First-principles data

Crystal & Space group & Case & Method & Remark & Isotropic ⁶⁹Ga hyperfine coupling a [MHz] & Axial ⁶⁹Ga hyperfine coupling b (A∥ = a + 2b) [MHz] \\
\hline
wurtzite GaN & P63mc & Ga on N's site, charge +1, spin 3/2, about C3v symmetry, nucleus: Ga with 3 N at 1.92 Å and 1 Ga at 2.34 Å, 2.34 Å from the atom with the most spin & DD-PBE0 on HSE06 geometries & the isotropic part lacks core polarization & 54.5 & 23.7 \\